First-principles data

r2SCAN+rVV10 predicts that WS$_2$ (4 layers, stacking AbA/BaB/AbA/BaB) (stacking notation starts at the bottom, capitals mark anions) has a spacing between the facing atomic planes of layers 1 and 2 (from the bottom) of 3.133 Å, a spacing between the facing atomic planes of layers 2 and 3 (from the bottom) of 3.126 Å and a spacing between the facing atomic planes of layers 3 and 4 (from the bottom) of 3.133 Å.
ωB97X-D3(BJ) predicts that gaseous HfCp(NMe2) (name: (cyclopentadienyl)(dimethylamido)hafnium) has a zero-point energy of 4.510 eV.
DFT-HSE06 predicts that hydrogen on the nitrogen site (HN) in monoclinic ordered Sc$_{0.125}$Al$_{0.875}$N [Cm] (ordered alloy, 4b site with 3 Al and 1 Sc nearest neighbors at an average distance of 1.91 Å) (remark: a charge may not be stable) has an emission width at 300 K (hole capture at charge +1) of 0.74 eV.
rev-vdW-DF2 gives the band of the rock of CH3 bonded to Si (mixed with the antisymmetric Si-C stretch of CH3 bonded to Si; the 2nd highest in wavenumber of 3 such; 2 modes per cell) at the reacting site after the step SiMe3(NMe2) → SiMe3* + NMe2* on bare monoclinic HfO2(-111) (1.3 nm² cell) (remark: not checked against measurements; the product may have lower forms) an infrared intensity (per cell, field normal to the surface) of 0.7 km/mol.
DFT-HSE06 predicts that the V_O-2H complex in a-InGaZnO with In:Ga:Zn = 1:3:6 (E$_F$ = E$_C$, 8 sampled sites capable of trapping electrons) (remark: a learned potential made the glass; not checked against measurements) has a share of sites whose stable charge is +2 of 88 % and a share of sites whose stable charge is 0 of 12 %.
PBEsol ΔSCF on r2SCAN+rVV10 geometries predicts that a surface Co atom (bonded to H and 9 Co, and to C of the adsorbate; 0.1 Å above the adsorbate-free surface's top heavy atom) beside reacted Pt(MeCp)Me3 (split into C7H10Pt (on Co) and 2 × CH3 (on Co)) on bare Co(0001) (coverage 1.19 per nm²) (remark: its lab check passed, but had no case like this; its calibration, in a metal, may not carry over; other products may be lower; about the mean of a spin-split line) has a core-level Co 2p3/2 binding energy (from the Fermi level, calibrated to one measured line) of 778.24 eV.
CCSD(T)//ωB97X-D3(BJ) predicts that the gas-phase dissociative electron attachment e⁻ + SeCl(SMe) → Se(SMe) + Cl⁻ (remark: not checked against measurements) has a thermochemical threshold energy at 0 K of -1.19 eV.
r2SCAN+rVV10 predicts that Zr(NMe2)4 adsorbed on a free sheet of graphene (0.77 intact molecules per nm²) has a net Bader charge on the adsorbate of 0.01 e and a work function change on adsorption of -0.08 eV.
r2SCAN+rVV10 gives HfCl$_4$* on bixbyite Y$_2$O$_3$(111) fluorinated to 9.3 F per nm² (0.52 intact molecules per nm²) (remark: not checked against measurements; one of several forms of this termination) an adsorption energy (negative if bound) of -2.73 eV.
CCSD(T)//PBE0-D3(BJ) predicts that the gas-phase reaction In(SiH3)Cl2 → In(SiH3)Cl + Cl (remark: not checked against measurements) has a bond dissociation enthalpy at 298 K of 375.6 kJ/mol.
DFT-r2SCAN predicts that a free-standing 1.89 nm thick (111) film of Al3Sc [Pm-3m] (8 atomic layers) has a relaxed interlayer spacing (layers 1 and 2 from the top) of 2.419 Å, a relaxed interlayer spacing (layers 2 and 3 from the top) of 2.384 Å and a relaxed interlayer spacing (layers 3 and 4 from the top) of 2.362 Å.
RPBE//r2SCAN+rVV10 gives the reaction AlHMe2 → AlMe2* + H* (dissociative adsorption) on adsorbate-free Rh(111) (periodic surface cell, 0.99 nm²) (remark: not checked against measurements; its electronic state is in doubt; other bonds change too; r2SCAN+rVV10's magnetism here may be an artefact) a reaction energy (from the separated reactants to the product) of -2.03 eV.
HSE06 on r2SCAN geometries predicts that an O atom (bonded to 3 In and 1 Zn; 3.88 Å from the defect) at an O vacancy holding two H (charge +2; as one H on metal and a hydroxyl; the missing O was bonded to 4 In and 1 Zn; nearest metals Zn at 2.0 Å, In at 2.3 Å, In at 2.6 Å, In at 2.7 Å and In at 2.8 Å) in amorphous In-Zn mixed oxide with a molar In-to-Zn ratio of 5:1 (remark: such values missed their lab check; a learned potential made the glass) has a quadrupole coupling C_Q of ¹⁷O of -1.66 MHz.
optB88-vdW//r2SCAN+rVV10 predicts that the reaction Si2H6 → SiH2(SiH3)* + H* (opening one of the surface's Si-Ge bonds) on H-terminated Si$_{0.5}$Ge$_{0.5}$(100)-(2×1) (one H per dimer atom) (simulation cell cross-section 1.22 nm²) (remark: r2SCAN+rVV10 missed its lab check on barriers; one random arrangement of the alloy) has an activation barrier (from the adsorbed state) of 1.88 eV and a transition-state energy (relative to the separated reactants) of 1.42 eV.
DFT-HSE06 gives interstitial boron ($\mathrm{B_{i}}$) in C-type Sc$_2$O$_3$ (ground-state configuration along the migration path) (remark: a rival form or path lies close; not checked against measurements) a relaxation volume (charge +3, Fermi level at the valence band top) of 11.8 Å³ and a relaxation volume (charge +3, Fermi level at the conduction band bottom) of 15.7 Å³.
rev-vdW-DF2 gives Al(C$_2$H$_5$)Br$_2$ on Al-terminated gamma-TiAl(110) a zero-point energy change on adsorption of -0.01 eV, a net Bader charge on the adsorbate of -1.08 e, a work function change on adsorption (one adsorbate per 1.37 nm²) of 0.38 eV and a highest harmonic wavenumber of the adsorbate of 2963 cm-1.
ωB97M(2)//PBE0-D3(BJ) gives the gas-phase reaction SnMe3(NEt2) → SnMe3(NHEt) + C2H4 (remark: not checked against measurements) a reaction enthalpy at 298 K of 78.5 kJ/mol.
r2SCAN+rVV10 gives an F atom (bonded to W; one of 3 alike) of intact adsorbed WF6 on a-Al$_2$O$_3$ (7.2 F/nm²) (adsorbed at an areal density of 0.90/nm²) (remark: one small patch, and a learned potential made the glass; the surface is metastable, as it has a lower form; a bond of the surface opens) a bond length F-W of 1.83 Å and a height above the adsorbate-free surface's top heavy atom of 1.5 Å.
ωB97M-V/SMD//B3LYP-D4 gives the breaking of the Si-C bond in a cluster model of SiC or SiCO, Si(OH)$_3$-CH$_2$SiH$_3$, through acid hydrolysis with H$_3$O⁺ in water (with 3 extra water molecules treated explicitly, 1 mol L⁻¹ etchant, via a dissociative pathway) (remark: this method missed its lab check; in ωB97M-V/SMD it lies below a neighboring minimum, so is no barrier from that side; probably too high, as the hydronium must stay beside the bond) a Gibbs energy of the third transition state relative to the separated reactants (H transfer, 25 °C) of 134.0 kJ/mol.
r2SCAN on r2SCAN+rVV10 geometries predicts that the adsorbed product of the step O-H* + Hf(NMe2)4 → O-Hf(NMe2)3* + HNMe2 on Ge(100)-(2×1), with one OH and one H on each dimer, and every OH on the same side of the row (coverage 0.78 per nm²) (remark: the product may have lower forms) has a shift of the vacuum level by the adsorbate (relative to the adsorbate-free surface) of -0.40 eV.
DFT-r2SCAN gives hexagonal TaN [P$\bar{6}$m2] (WC structure, uniaxial tensile stress along [0001] superimposed on a constant 8 GPa hydrostatic pressure, stress and strain measured from the pressurized state) (remark: past the first instability in r2SCAN) a distance between the Ta-N neighbours that the load stretches most (at 17.5% tensile strain) of 2.357 Å, a distance between the Ta-N neighbours that the load stretches most (at 20% tensile strain) of 2.381 Å, a distance between the Ta-N neighbours that the load stretches most (at 22.5% tensile strain) of 2.407 Å, a distance between the Ta-N neighbours that the load stretches most (at 25% tensile strain) of 2.432 Å, a distance between the Ta-N neighbours that the load stretches most (at 27.5% tensile strain) of 2.458 Å and a distance between the Ta-N neighbours that the load stretches most (at 30% tensile strain) of 2.485 Å.
HISS predicts that platinum on the gallium site (PtGa) in GaAs (M$_{tot}$ = 1 μ_B at q = 0, M$_{tot}$ = 0 μ_B at q = -1) (remark: the spin is unsure; a lower electronic state was found; from an extrapolated curve; such barriers missed their lab check, and real ones can be far lower) has a classical capture barrier from the configuration-coordinate curves (hole capture at charge -1) of 0.41 eV.
PBEsol + a Boltzmann size-effect model predicts that CrB-type ScSi [Cmcm] (averaged over orientations, single crystal with fully diffuse surfaces) (remark: not checked against measurements; its bulk resistivity comes from a calculation that missed its lab check) has a square-wire resistivity at 295 K (5 nm wide) of 83.4 μΩ cm, a square-wire resistivity at 295 K (10 nm wide) of 54.7 μΩ cm, a square-wire resistivity at 295 K (20 nm wide) of 40.3 μΩ cm and a square-wire resistivity at 295 K (50 nm wide) of 32.1 μΩ cm.
RPBE//rev-vdW-DF2 predicts that decomposition of adsorbed CHOH to adsorbed CH and adsorbed OH on Co/Si-terminated CoSi(100) has an activation barrier from the adsorbed reactant of 0.88 eV.
PBEsol ΔSCF on r2SCAN+rVV10 geometries predicts that a Hf atom (in C2H7HfO2S; bonded to 2 O and S, and to 2 O of the surface) of the adsorbed product of the step O-Hf(OMe)3* + H2S → O-Hf(OMe)2(SH)* + MeOH (earlier: Hf(OMe)4 monomer binds at O-H and loses OMe as MeOH) on silanol-terminated SiO$_2$ (α-cristobalite, (101) face) with 4.9 single ≡Si–OH sites per nm² (adsorbed at an areal density of 0.61/nm²) (remark: its lab check passed, but had no case like this; its calibration, in a metal, may not carry over; the product may have lower forms; less sure for a transition metal in a compound) has a core-level Hf 4f7/2 binding energy (from the vacuum level of the adsorbate-free surface, calibrated to one measured line) of 21.84 eV.
r2SCAN+rVV10 predicts that the reaction PH3(g) → PH2* + H* (dissociative adsorption) at the two atoms of one dimer (bare Si and bare Si) on clean 2×1-reconstructed Si(001) surface with one Ga atom at the nearest like surface site to which the reaction site is not bonded (periodic surface cell, 2.36 nm²) (remark: not checked against measurements; the adsorbed state is at another site) has an adsorption energy before reaction (negative if bound) of -1.30 eV.
DFT-r2SCAN gives a vacant zinc site next to a vacant zinc site (VZn–VZn) in sphalerite (ZnS) (lowest-energy structure taken separately for each charge) (remark: not checked against measurements) a relaxation volume (charge -2, Fermi level at the valence band top) of -10.7 Å³, a relaxation volume (charge -2, Fermi level at the conduction band bottom) of -29.5 Å³, a slope of the formation energy with tensile biaxial strain in the (001) plane (charge -2, Fermi level at the valence band top, minimum over orientations) of 10 meV/%, a slope of the formation energy with tensile biaxial strain in the (001) plane (charge -2, Fermi level at the valence band top, maximum over orientations) of 107 meV/%, a slope of the formation energy with tensile strain under uniaxial stress along [110] (charge -2, Fermi level at the valence band top, minimum over orientations) of 2 meV/% and a slope of the formation energy with tensile strain under uniaxial stress along [110] (charge -2, Fermi level at the valence band top, maximum over orientations) of 87 meV/%.
DFT-r2SCAN gives the Σ27 (115)[1-10] symmetric tilt grain boundary in CsCl-type NiAl (remark: not checked against measurements) a work of separation of 3.77 J/m².
binary-encounter-Bethe (BEB) theory on Hartree-Fock orbitals with an ωB97M-V threshold predicts that gaseous SiH2(NsBu2) (name: (di-sec-butylamido)dihydridosilicon) (remark: not checked against measurements) has a total electron-impact ionization cross section at 50 eV of 25.2 Å², a total electron-impact ionization cross section at 70 eV of 26.8 Å², a total electron-impact ionization cross section at 100 eV of 26.0 Å², a total electron-impact ionization cross section at 200 eV of 20.5 Å², a total electron-impact ionization cross section at 500 eV of 11.9 Å² and a total electron-impact ionization cross section at 1000 eV of 7.19 Å².
TASK on r2SCAN geometries gives indium-doped 4H-SiC (P6_3mc) containing 3.0×10²¹ cm⁻³ of substitutional In_C (6.25% of that sublattice) (neutral dopant in a periodic supercell, hexagonal site with 4 Si neighbors, undoped r2SCAN lattice parameters, 3m site symmetry, without SOC) (remark: not checked against measurements; another form is close in energy, and other methods may prefer it) a calculated mean energy of the lowest minority-spin impurity band in the gap (above the valence band edge) of 0.40 eV, a calculated bottom of the lowest minority-spin impurity band in the gap (above the valence band edge) of -0.04 eV, a calculated top of the lowest minority-spin impurity band in the gap (above the valence band edge) of 0.77 eV, a filling of the lowest minority-spin impurity band in the gap of 100 %, a share on In of the lowest minority-spin impurity band in the gap of 18 % and a share on In's neighbors of the lowest minority-spin impurity band in the gap of 28 %.
r2SCAN+rVV10 gives a lone Pd ad-atom directly on GaN(10$\bar{1}$0), with no layer in between (not reacted with the substrate) (remark: this method missed its lab check) a binding energy against the free atom (positive if bound) of 2.95 eV.
PBE0-D3(BJ) gives the gas-phase reaction AsMe2(hmds) → AsMe2 + hmds (hmds: bis(trimethylsilyl)amido) a As-N distance to the leaving ligand in the reactant of 1.877 Å, a total Wiberg-Mayer bond order to the leaving ligand of 0.88, a relaxed force constant of the bond that breaks of 271 N/m, a Bader charge on the leaving ligand in the reactant of -0.51 e and an electronic dissociation energy to unrelaxed fragments of 312 kJ/mol.